Simulation summary

Task: estimate the revPBE result for YSc4In3N8 (Pm).
Answer: hole effective mass (harmonic mean over directions) 0.571 m0

Q: What does PBE give for the palladium silicide PdSi (I4/mcm) (remark: doubtful: it includes the strain energy of another functional's geometry)?
A: The energy per atom referenced to the Pnma structure is 132.1 meV atom⁻¹.

Task: estimate the MACE-MPA-0 (machine-learned potential) result for Ba3Ru2O7 (I4/mmm) (+2% uniaxial strain along [001], other dimensions held).
Answer: elastic strain energy 3.128 meV atom⁻¹ and applied uniaxial stress (σ > 0 for tension) 3.142 GPa

Task: estimate the LDA result for GaAl2NSb2 (Imm2) (remark: doubtful: it includes the strain energy of another functional's geometry).
Answer: formation energy -0.31 eV per atom

Q: What does PBEsol give for Pt2GeSi (Pmn2_1) (+1% (010) biaxial strain)?
A: The maximum distance from Pt to its first-shell neighbors is 3.017 Å and the ε⊥ (normal to the (010) plane) is -1.108 %.

Task: estimate the r²SCAN result for rock salt LaS.
Answer: density of states within about 0.2 eV of the Fermi energy 0.544 states/eV per atom and Fermi velocity averaged over the Fermi surface 7.376 10⁵ m/s

Q: What does PBE give for AlPb2NbO6 (I4mm) (Amm2 order with 100% unlike pairs) (remark: doubtful)?
A: The hole effective mass (harmonic mean over directions) is 0.457 m0.

Task: estimate the AM05 result for C15 CaPd2 (Fd-3m) (at p = 3 GPa).
Answer: density of states within about 0.2 eV of the Fermi energy 0.575 states/eV per atom

Task: estimate the rev-vdW-DF2 result for the calcium tin chloride CaSnCl4 (P4/nmm) (at p = 3 GPa).
Answer: volume 23.1 Å^3/atom

Q: What does LDA give for NbMoCN (P3m1)?
A: The density of states within about 0.2 eV of the Fermi energy is 0.298 states/eV per atom.

Q: What does PBEsol give for rock salt NaI?
A: The relative permittivity εr (electronic contribution, averaged over directions) is 3.477, the polarization-averaged long-wavelength refractive index is 1.865 and the signed birefringence (nε − nω) is 0.000.
Experimentally, it has an electronic permittivity of 3 (rock-salt) and a refractive index of 1.8 (at 490 nm).

Task: estimate the Tersoff (force field) result for GeSi7 (Pm) (under +3% shear between [010] and [100]).
Answer: lowest optical-branch frequency at the BZ center (negative for an imaginary mode) 136.1 cm-1

Q: What does PBE0 give for the hafnium titanium oxide HfTiO4 (Pmmm) (under +6.75% shear between [001] and [100])?
A: The calculated direct band gap is 4.095 eV.

Task: estimate the PBEsol result for the tantalum niobium nitride TaNbN2 (P-6) (-1.5% (0001) biaxial strain).
Answer: volume 11.0 Å^3/atom

Q: What does HSE06 give for zinc blende AlP (F-43m)?
A: The calculated Eg is 2.31 eV.
In experiments on it, the band gap is 2.45 eV (300 K).

Task: estimate the PBE result for WMoAsP (Pmm2) (uniaxial strain ε = +1.5% along [010]).
Answer: cell parameter a 3.271 Å, length of lattice vector b 13.38 Å, length of lattice vector c 5.676 Å, mass per unit volume 10.31 g/cm³, average nearest-neighbor distance ⟨dNN⟩ 2.505 Å and shortest W–neighbor distance in the first coordination shell 2.465 Å

Task: estimate the CHGNet 0.3.0 (machine-learned potential) result for GeSi2 (P3m1).
Answer: VRH shear modulus G 10.89 GPa, Young's modulus E in the Hill approximation 30.87 GPa, second-order elastic constant C11 85.52 GPa, second-order elastic constant C12 51.45 GPa, second-order elastic constant C13 48.86 GPa and second-order elastic constant C33 91.03 GPa

Task: estimate the AM05 result for Sn3Si4Ge7 (R3m) (ordering with R3m symmetry, 43% of pairs unlike).
Answer: energy per atom referenced to the R3m-ordered phase with 29% unlike pairs -0.511 meV atom⁻¹

Task: estimate the optB88-vdW result for the hafnium tin sulfide HfSnS4 (P-3m1).
Answer: volume 23.0 Å^3/atom

Q: What does PBE+rVV10L give for a sheet of Mo2SSe3 (+2% uniaxial strain in its plane, at right angles to a shortest lattice vector) (remark: doubtful)?
A: The ionization potential (IP) is 5.35 eV.

Task: estimate the SevenNet-0 (machine-learned potential) result for AuNiSn2 intermetallic (P-3m1).
Answer: volume 20.3 Å^3/atom

Q: What does LDA give for Zn2AsBr (R3m) (uniaxially strained by +2.25% along [11-20], zero transverse strain) (remark: without LO-TO splitting)?
A: The top zone-centre optical mode is 270 cm-1.

Q: What does PBEsol give for Ga2PSb (P-4m2) (+1% (001) biaxial strain)?
A: The volume is 24.3 Å^3/atom.

Task: estimate the PW91 result for TiNb2N3 (P-3m1) (on the lattice of ZrNb2N3).
Answer: density of states within about 0.2 eV of the Fermi energy 0.526 states/eV per atom